Relaxed structures from a DFT study of the aqueous cleavage of the Si-O bond of Si(CH2CH2CF3)(CH3)2-OSiH3 (a cluster model of a silylated oxide or low-k film) by OH⁻; 3 further explicit waters

They can include metastable forms and fragments. Learned potentials proposed many of the starting structures.

The reactants' complex (5 C, 3 F, 20 H, 5 O and 2 Si atoms, charge -1, singlet), relaxed in B3LYP-D4 in a continuum of water:
35
pbc="F F F"
C 3.259 1.527 1.019
Si 1.74 0.472 0.82
C 1.745 -0.997 1.956
C 0.198 1.515 1.046
C -1.096 0.744 0.77
C -2.336 1.597 0.832
F -2.533 2.157 2.051
F -3.459 0.883 0.558
F -2.319 2.622 -0.055
O 1.694 -0.118 -0.752
Si 1.884 0.47 -2.281
O -2.005 -2.23 -1.398
O 0.525 -2.786 -0.933
O -3.089 -2.328 0.97
O -2.006 -0.019 -2.786
H 4.175 0.94 0.843
H 3.308 1.939 2.041
H 3.252 2.374 0.313
H 2.614 -1.646 1.759
H 1.801 -0.658 3.004
H 0.831 -1.601 1.841
H 0.199 1.918 2.073
H 0.28 2.379 0.365
H -1.087 0.289 -0.231
H -1.244 -0.072 1.494
H 1.45 -0.578 -3.231
H 3.31 0.803 -2.525
H 1.067 1.694 -2.472
H -2.401 -2.917 -1.953
H 0.947 -1.914 -0.835
H -0.447 -2.581 -1.124
H -2.679 -2.282 0.038
H -3.318 -1.413 1.182
H -2.242 0.688 -2.17
H -2.018 -0.872 -2.229

The products' complex (5 C, 3 F, 20 H, 5 O and 2 Si atoms, charge -1, singlet), relaxed in B3LYP-D4 in a continuum of water:
35
pbc="F F F"
C 1.93 -2.173 -1.485
Si 1.088 -0.513 -1.384
C 1.603 0.592 -2.798
C -0.785 -0.695 -1.414
C -1.336 -1.578 -0.29
C -2.837 -1.546 -0.171
F -3.471 -1.967 -1.295
F -3.285 -2.341 0.835
F -3.319 -0.304 0.089
O -0.018 1.926 1.142
Si -0.775 3.099 0.34
O 1.529 0.16 0.073
O 1.917 1.975 3.006
O -1.106 0.297 2.906
O 1.374 -1.04 2.58
H 3.026 -2.06 -1.445
H 1.624 -2.827 -0.652
H 1.675 -2.681 -2.43
H 2.696 0.74 -2.804
H 1.125 1.582 -2.717
H 1.314 0.151 -3.766
H -1.087 -1.091 -2.399
H -1.211 0.321 -1.343
H -0.949 -1.269 0.692
H -1.055 -2.632 -0.433
H -2.265 3.016 0.471
H -0.394 4.468 0.81
H -0.486 3.068 -1.127
H 0.926 0.892 0.443
H 1.203 2.065 2.317
H 1.995 1.01 3.1
H -1.862 -0.152 2.502
H -0.773 0.939 2.207
H 0.474 -0.701 2.785
H 1.514 -0.733 1.656

An intermediate (5 C, 3 F, 20 H, 5 O and 2 Si atoms, charge -1, singlet), relaxed in B3LYP-D4 in a continuum of water:
35
pbc="F F F"
C 1.81 1.616 -1.329
Si 1.066 0.669 0.132
C 2.207 -0.043 1.464
C -0.8 0.253 0.116
C -1.314 -0.161 1.498
C -2.786 -0.472 1.536
F -3.203 -0.833 2.779
F -3.562 0.582 1.174
F -3.136 -1.494 0.715
O 0.753 2.187 1.136
Si -0.179 3.497 0.997
O 0.058 -1.098 -3.191
O 1.317 -0.998 -0.882
O -1.553 -3.128 -2.088
O 0.158 -3.133 0.146
H 2.738 1.132 -1.675
H 2.035 2.669 -1.099
H 1.11 1.598 -2.181
H 1.716 -0.9 1.956
H 2.473 0.688 2.242
H 3.138 -0.431 1.017
H -1.348 1.149 -0.221
H -1.023 -0.541 -0.61
H -0.805 -1.066 1.863
H -1.146 0.63 2.244
H -1.529 3.309 1.61
H 0.445 4.664 1.685
H -0.416 3.902 -0.422
H -0.381 -0.243 -3.309
H 0.558 -1.015 -2.318
H 2.256 -1.17 -1.041
H -1.084 -2.407 -2.566
H -1.018 -3.224 -1.268
H 0.65 -2.329 -0.213
H 0.795 -3.86 0.104
